Si(110) with adsorbed H covering the rest of the surface, gain peak (mostly the Ge-H stretch of GeH3 bonded to Ge) in the infrared difference spectrum (after less before, reacting groups only, field normal to the surface, 20 cm-1 line width) of the step Ge2H6(g) → GeH3* + GeH3* (at two bonded surface atoms (bare Ge and bare Ge)), 1.3 nm² cell by r²SCAN+rVV10 (remark: the product may have lower forms) → harmonic wavenumber 2163 cm-1
θ-aluminum oxide [C2/m], vacancy–hydrogen defect pair (v_Al–Hᵢ), charge +1, spin 3/2, on the Al site with 4 O at a mean 1.77 Å, about Cs symmetry, nucleus: Al with 6 O at 1.85 to 2.01 Å, 1.91 Å from the atom with the most spin, mean of 2 alike by r²SCAN on HSE06 geometries → quadrupole coupling eQVzz/h of ²⁷Al 3.20 MHz, net spin on the atom (in its Voronoi cell) -0.007 electrons
non-crystalline Ga-Zn oxide of metal composition Ga:Zn = 1:2, O atom (bonded to 1 Ga and 3 Zn; 3.49 Å from the defect) at interstitial H (charge +1; as a hydroxyl; nearest metals Zn at 2.4 Å, Zn at 2.5 Å, Zn at 2.6 Å, Zn at 3.2 Å and Zn at 3.2 Å) by r²SCAN (remark: not checked against measurements; a learned potential made the glass; without the cell's charged background, about 0.2 eV higher per unit of positive charge; with the core hole its sign may differ) → initial-state O 1s binding-energy shift (relative to its element's mean in the defect-free film) 0.85 eV, initial-state O 1s binding-energy shift (relative to the same atom without the defect) 0.41 eV
non-crystalline In-Zn oxide of metal composition In:Zn = 1:5, O atom (bonded to 3 Zn; to 4 Zn without the defect; 1.61 Å from the defect) at interstitial H (charge +1; as a hydroxyl; nearest metals Zn at 2.3 Å, Zn at 2.4 Å, Zn at 2.6 Å, Zn at 2.7 Å and Zn at 2.8 Å) by r²SCAN (remark: not checked against measurements; a learned potential made the glass; includes a lasting rearrangement of the glass; without the cell's charged background, about 0.2 eV higher per unit of positive charge; with the core hole its sign may differ) → initial-state O 1s binding-energy shift (relative to its element's mean in the defect-free film) -0.34 eV, initial-state O 1s binding-energy shift (relative to the same atom without the defect) -0.16 eV
GeSe₂ in non-crystalline form, reaction Ge-Se + H2O → Ge-OH + H-Se of one molecule with one Ge-Se bond, at one 2.36 Å bond picked as typical, with the attacked Ge bonded to 4 Se, and the leaving Se to 2 Ge at an angle of 95° to the bond, at the transition state by r²SCAN+rVV10 (remark: a learned potential made the glass; a higher saddle may lie on the way) → imaginary wavenumber with the rest of the glass held still 587 cm-1, distance from the attacked Ge to the leaving Se 3.43 Å, distance from the attacked Ge to the molecule's O 1.88 Å, distance from the molecule's O to the transferred H 1.22 Å, distance from the leaving Se to the transferred H 1.77 Å
wurtzite aluminum nitride [P6₃mc], boron–vacancy defect pair (B_Al–v_N), charge +2, spin 1/2, about Cs symmetry by HSE → net spin on all the Al atoms 0.69 electrons, net spin on all the B atoms 0.04 electrons, net spin on all the N atoms 0.27 electrons
clean rutile TiO₂(110) surface, C atom (in C5H7O2; bonded to H and 2 C) of reacted acetylacetone (enol) (split into C5H7O2 (on Ti) and H (on O)), coverage 0.87 per nm² by r²SCAN ΔSCF on r²SCAN+rVV10 geometries (remark: other products may be lower) → core-level C 1s binding energy (from the vacuum level of the adsorbate-free surface, calibrated to one measured line) 290.07 eV
non-crystalline In-Zn oxide of metal composition In:Zn = 5:1, In atom (bonded to 5 O; 3.42 Å from the defect) at an O vacancy (charge +2; the missing O was bonded to 3 In and 1 Zn; nearest metals Zn at 2.1 Å, In at 2.4 Å, In at 2.5 Å, In at 2.6 Å and In at 3.1 Å) by LAK on r²SCAN geometries (remark: such values missed their lab check, which had only other elements; a learned potential made the glass) → quadrupole coupling C_Q of ¹¹⁵In 281 MHz
non-crystalline In-Zn oxide of metal composition In:Zn = 1:2, O atom (bonded to 2 In and 2 Zn; 3.48 Å from the defect) at an O vacancy (charge +2; the missing O was bonded to 1 In and 3 Zn; nearest metals Zn at 2.5 Å, In at 2.8 Å, Zn at 2.9 Å, Zn at 3.0 Å and Zn at 3.1 Å) by r²SCAN (remark: such values missed their lab check; a learned potential made the glass) → quadrupole coupling C_Q of ¹⁷O -2.84 MHz, field-gradient asymmetry η 0.21
dimerized Ge(100)-(2×1) slab with one Ge–SH and one Ge–H bond per dimer (all Ge–SH on the same side of the row), band of the Ge-S stretch of SH bonded to Ge (2 modes per cell) at the reacting site before the step S-H* + MoO2Cl2 → S-MoO2Cl* + HCl, 1.3 nm² cell by GGA-PBEsol → harmonic wavenumber (intensity-weighted mean) 371 cm-1
Ga dangling bond with N_3 back-bonding and an added H, near the Si₃N₄/GaN interface on the polar faces, 0.6 Å into the GaN from interface 1, the Ga face, (0001), of GaN against Si3N4 by r²SCAN (remark: one site in one model; a lower structure may be missing; not checked against measurements) → binding energy (positive if bound) relative to interstitial H 4.9 Å into the GaN (Fermi level at mid-gap of GaN) 0.80 eV
normal spinel magnesium aluminate, argon interstitial defect by HSE (remark: not converged with the cell's size; a lower state may be missing; the carriers may be the host's own; a charge may not be stable; this method missed its lab check on levels) → zero phonon line (electron capture at charge +1) 4.44 eV, relaxation energy (electron capture at charge +1) 2.12 eV, mean phonon energy (electron capture at charge +1) 84 meV, lower bound on the Huang Rhys factor (electron capture at charge +1) 25.4, classical barrier to nonradiative capture (electron capture at charge +1) 0.63 eV, emission peak if radiative (electron capture at charge +1) 2.31 eV
BN [F-43m], Ir on B's site by HSE → highest stable charge 2 e
amorphous Ga-Zn oxide (Ga:Zn = 5:1), Ga atom (bonded to 4 O at 1.75 to 1.91 Å), defect-free, quenched sample 5 by r²SCAN (remark: such values missed their lab check; a learned potential made the glass) → quadrupole coupling C_Q of ⁷¹Ga -24.5 MHz, field-gradient asymmetry η 0.73
ZnO (hexagonal, P63mc) with 6.25% Hf occupancy on the Zn site (2.6×10²¹ cm⁻³), periodic array of neutral dopants, at the undoped r2SCAN lattice, site symmetry 3m, no spin-orbit coupling by TASK on r²SCAN geometries (remark: the same calculation in HSE06 missed its lab check; another form is close in energy, and other methods may prefer it) → optical effective mass of the electrons 0.737 m_e, unscreened plasma energy 3.15 eV
β-gallium(III) oxide, oxygen interstitial, net spin 1 μB at charge +1 and 0 μB at charge 0 by DD-r²SCAN (remark: such barriers missed their lab check, and real ones can be far lower) → classical capture barrier from the configuration-coordinate curves (electron capture at charge +1) 0.41 eV, Marcus capture barrier (electron capture at charge +1) 0.42 eV
solid Fe(C5F5)(C5H5) (C5F5 has SMILES Fc1c(F)c(F)[c-](F)c1F), molecular crystal, space group P21/m, 2 formula units per primitive cell by rev-vdW-DF2 (remark: this method missed its lab check on differences between like compounds) → change in zero-point energy on sublimation -2.4 kJ/mol
HZO [Pc], gallium–lanthanum defect pair (Ga_Hf–La_Zr), polar orthorhombic phase, Hf and Zr in alternate (001) planes, charge -1, spin 1/2, about C1 symmetry, nucleus: O with 1 Ga at 1.93 Å, 1 Zr at 2.10 Å, 1 O at 2.13 Å and 1 La at 2.43 Å, 2.13 Å from the atom with the most spin by HSE (remark: this charge is never the stable one) → principal ¹⁷O hyperfine value (smallest in size) 12.2 MHz, principal ¹⁷O hyperfine value (middle in size) 13.2 MHz, principal ¹⁷O hyperfine value (largest in size) -204 MHz, core-polarization part of the isotropic ¹⁷O hyperfine coupling 62.5 MHz
GeS₂ in non-crystalline form, one NH3 molecule, at one cell's bottleneck, centred 2.59 Å from the nearest atom of the undisturbed glass, closest contact H to S 2.41 Å by rev-vdW-DF2 on r²SCAN+rVV10 geometries (remark: not checked against measurements; a learned potential made the glass; one of the path's saddles is unconfirmed, so the barrier may be too low; a lower path may be missing) → barrier to permeation (highest point of the easiest path through the glass, relative to the free gas) 0.07 eV, barrier to diffusion (highest point of the easiest path through the glass, relative to the lowest site) 0.89 eV
La_Hf substitution in the TiN(001)/amorphous HfO₂/TiN(001) sandwich, 2.5 Å from the electrode's outer plane at interface 1, at a site bonded to 1 N + 5 O, 8.6×10¹³ per cm² by HSE (remark: one site in one model) → number of Bader electrons that the electrode gains from the defect -0.42, Bader charge of the La atom 2.09 e
OH/H-terminated GaAs(110) (OH on every top Ga, H on every top As), etch step *Ga + *OH + HCl(g) + H2O(g) → *Ga-Cl + H2O(g) + H2O(g) (HCl turning OH into H2O, with H2O as the proton's relay), 1.35 nm² cell by r²SCAN+rVV10 (remark: the saddle covers only a later part of the step; the saddle may be that of another motion; the surface is metastable, as it has a lower form) → Ga-Cl distance at the transition state (a bond that the reaction forms) 3.61 Å, O-H distance at the transition state (a bond that the reaction forms, shorter of two) 1.04 Å, O-H distance at the transition state (a bond that the reaction forms, longer of two) 1.56 Å, Cl-H distance at the transition state (a bond that the reaction breaks) 1.87 Å, O-H distance at the transition state (a bond that the reaction breaks) 1.03 Å, O-Ga distance at the transition state (a bond that the reaction breaks) 1.86 Å
polar orthorhombic (Pca21) ZrO₂ with Nd on 6.25% of the cation sites and compensating vacancies on 1.56% of the O sites, clamped to the polar phase's (111) plane at 0% biaxial strain, in its own lowest orientation, one quasi-random Zr30Nd2O63 cell by r²SCAN+rVV10 → effective coordination number of Nd 6.5, mean bond length of Nd 2.352 Å, effective coordination number of Zr 6.6, mean bond length of Zr 2.144 Å, effective coordination number of O 3.3, mean bond length of O 2.149 Å
single Ge vacancy in the near-interface region of GeO₂ on (001)-oriented Ge, 5.1 Å into the Ge from interface 1, at a site bonded to 4 Ge by HISS (remark: one site in one model; one charge is only metastable; a nearby site is lower; a lower state of another sort isn't counted; not converged with the cell's size; the same calculation in HSE06 missed its lab check) → transition level above valence band of Ge (-3/-4) 1.26 eV
pentatitanium trisilicide [P6₃/mcm], chlorine–vacancy defect pair (Clᵢ–v_Ti), vacancy on the 6g Ti site by RPBE + defect scattering theory (remark: not checked against measurements; only the initial slope, as a whole at.% may add far less) → residual resistivity in the dilute limit (averaged over directions) 79.2 μΩ cm per at.%